First-principles data

Sr3US6 in R-3c (at 300 K) was studied in r2SCAN+rVV10, where its lattice thermal conductivity κ_L in the a direction equals 1.8 W m-1 K-1, its κ_L along b equals 1.8 W m-1 K-1 and its κ_L,c equals 1.4 W m-1 K-1.
Within r2SCAN, Cd2P3I in #15 (300 K) is found to have a lattice thermal conductivity κ_L of 2.4 W m-1 K-1, an isotopically pure lattice thermal conductivity of 2.4 W m-1 K-1, a lattice thermal conductivity including grain-boundary scattering (100 nm grains) of 1.5 W m-1 K-1, a phonon thermal diffusivity of 1.6 mm²/s, an isochoric heat capacity Cv of 1.55 MJ/(m³ K) and an anharmonic linewidth/frequency (heat-capacity-weighted, %) of 1.8.